DFT results

Within r2SCAN meta-GGA, the crystalline Os3Zr/ZrO2 interface, with 4.5 interfacial O atoms per nm² (remark: a learned potential made the glass; this method failed its lab check) is found to have an EWF of 4.209 eV. Within r2SCAN meta-GGA, Nb3Cu on amorphous SiO2 (remark: a learned potential made the glass) is found to have an EWF of 4.052 eV and an electrode work function (WF) after interface cleavage of 3.967 eV. the Sr3Ta/Al2O3 interface was studied in r2SCAN meta-GGA (remark: a learned potential made the glass; this method failed a lab check: effective work function on HfO₂), where its EWF equals 3.401 eV. the largely disordered Sr3Mo/Al2O3 interface, with 4.5 interfacial O atoms per nm² was studied in r2SCAN meta-GGA (remark: a learned potential made the glass; this method failed its lab check), where its EWF equals 3.050 eV. Within r2SCAN meta-GGA, the crystalline Nb3Cr/ZrO2 interface (remark: a learned potential made the glass; this method failed its lab check) is found to have an EWF of 3.712 eV. Within r2SCAN meta-GGA, Co3Mo on amorphous ZrO2 (remark: a learned potential made the glass; this method failed a lab check: effective work function on HfO₂) is found to have an EWF of 4.293 eV. Bi3Pt on amorphous SiO2 was studied in r2SCAN meta-GGA (remark: a learned potential made the glass), where its EWF equals 3.967 eV, its electrode work function (WF) after interface cleavage equals 3.989 eV and its W_sep (unrelaxed) equals 0.036 J/m2. the largely disordered CuNb/HfSiO4 interface, with 7 interfacial O atoms per nm² was studied in r2SCAN meta-GGA (remark: a learned potential made the glass; this method failed its lab check), where its EWF equals 4.962 eV. the crystalline Ti3AlN4/Al2O3 interface was studied in r2SCAN meta-GGA (remark: a learned potential made the glass; this method failed its lab check), where its EWF equals 3.419 eV. the crystalline NbWC2/ZrO2 interface, with 2 interfacial O atoms per nm² was studied in r2SCAN meta-GGA (remark: a learned potential made the glass; this method failed its lab check), where its EWF equals 4.845 eV. Within r2SCAN meta-GGA, largely disordered RhTi on amorphous HfO2 with 4.5 O/nm² between them (remark: a learned potential made the glass; this method failed its lab check) is found to have an EWF of 4.038 eV. the crystalline Ta/HfSiO4 interface, with 7 interfacial O atoms per nm² was studied in r2SCAN meta-GGA (remark: a learned potential made the glass; this method failed its lab check), where its EWF equals 4.080 eV.